Computed values

- Fe2TiSi (Fm-3m): r2SCAN Debye mean of the sound speeds 5.50 km/s, highest sound speed in any direction 8.41 km/s, lowest sound speed in any direction 4.90 km/s, acoustic impedance of a polycrystal 57.7 MRayl, least lattice thermal conductivity at 300 K by Cahill's model 1.48 W/(m K)
- YInF6 (Amm2): HSE06 calculated band gap 6.44 eV
- chalcopyrite zinc silicon arsenide: HSE06 calculated least direct gap 1.75 eV [lab value: smallest direct gap = 2.12 eV (300 K, reflectance spectra)]
- HgU2O7 (C2/m, no. 12), gap: HSE06, wavelength: 589, thickness: 500: PBE with spin-orbit coupling, by independent particles and with the shift to HSE06's gap, at 589 nm refractive index at 589 nm, if that lies below the direct gap with spin-orbit coupling 2.89, birefringence at 589 nm, if that lies below the direct gap with spin-orbit coupling 0.199
- ThIrZn (Pnma, no. 62): r2SCAN density 13.34 g/cm³, energy above competing phases -38 meV/atom, cohesive energy 5.64 eV/atom, states at Fermi level 0.51 per eV per atom
- Tl2Sn3O7 (P-1), (001) surface: r2SCAN ionization potential 5.66 eV
- SnS doped to 10^19.46 atoms/cm³ with sodium and to 10^19.4 atoms/cm³ with lead (grown at 200 °C, anion share 1): VASP (PBEsol with hybrid band edges) log10 of the holes per cm³ 19.46, acceptor level 0.00140 eV, log10 of the solubility per cm³ 19.28, supersaturation 0.0381 eV
- MoS2: monolayer MoS2 with 3 O added, structure 5e6bb5: our DFT code (PBEsol) energy from the start -2.81 eV
- Si: the Si(001) surface with 1 B, 2 P and 1 H added, structure 42a4d7: our DFT code (PBEsol) energy from the start -1.53 eV
- Hg2GeO4 (C2/c, no. 15): r2SCAN+rVV10 formation energy -1.02 eV per atom
- YBi2O4I (P4/mmm): r2SCAN density 7.82 g/cm³, energy above competing phases -57 meV/atom, cohesive energy 4.73 eV/atom
- NH4Ge3O4(BO4) (P-1): r2SCAN density 3.44 g/cm³, energy above competing phases 6 meV/atom, cohesive energy 4.74 eV/atom